Simulation summary

monolayer PbI2 in contact with Au(110) by r2SCAN+rVV10 with HSE06 band edges (remark: this method failed a lab check: a barrier's change between two contacts, against spectra) => hole barrier 2.379 eV
Co2Si/BeTe(001) by r2SCAN with HSE06 band edges (remark: this method failed a lab check: a barrier's change between two contacts on one III–V crystal; this method failed a lab check: a barrier's change between two nitrides or other such compounds on Si or Ge) => electron barrier 2.16 eV, hole barrier 0.25 eV